Computed values

With HSE, we obtain for molecular O2 at an interstitial site in a-InGaZnO4 generated with a cooling rate of 3 K/ps (at a site beside a void where it rests at charge 0 as a triplet O2 molecule, with O bonded to Zn at 2.25 Å, and O bonded to In at 2.52 Å) (remark: a learned potential made the glass; not checked against measurements, and a related check on crystals missed; one site in one model) a transition level below conduction band (0/-2) of 0.72 eV, a transition level below conduction band (0/-1) of 0.98 eV and a transition level below conduction band (-1/-2) of 0.45 eV.